DFT results

Task: estimate the PBEsol result for a (100) slab of CaAg (space group Cmcm) (4.1 Å film) (remark: doubtful).
Answer: density of electronic states g(E) within roughly 0.2 eV on either side of the Fermi level 0.372 states/eV per atom

Q: What does LDA give for a (100) slab of La2Ni2In (space group P4/mbm) (7.5 Å film)?
A: The density of electronic states g(E) within roughly 0.2 eV on either side of the Fermi level is 0.734 states/eV per atom.

Q: What does LDA give for a (001) slab of rock-salt titanium mononitride (4.2 Å film)?
A: The density of electronic states g(E) within roughly 0.2 eV on either side of the Fermi level is 0.511 states/eV per atom.

Q: What does PBEsol give for a (11-20) slab of LaYAl6 (space group P-6m2) (16.1 Å film)?
A: The density of electronic states g(E) within roughly 0.2 eV on either side of the Fermi level is 0.444 states/eV per atom.